DFT results

formula	symmetry	case	method	result
Ge7Si	P3m1	-2.25% uniaxial strain along [11-20], other dimensions held	GFN1-xTB (tight binding)	strain energy 4.607 meV/atom; uniaxial stress (tension positive) -2.847 GPa
TaNbC	P3m1, no. 156	+4.5% biaxial strain in the (10-10) plane, other dimensions held	r2SCAN	strain energy 92.46 meV/atom; ⟨σ∥⟩ (tension positive) 21.34 GPa
In4GaPSb4	Cm	+1% biaxial strain in the (010) plane	r2SCAN	strain energy 1.687 meV/atom; ⟨σ∥⟩ (tension positive) 0.898 GPa
BaNiF₄	Cmc2₁, no. 36	+1.5% uniaxial strain along [100]	vdW-DF	total magnetic moment per atom 0.33 μ_B/atom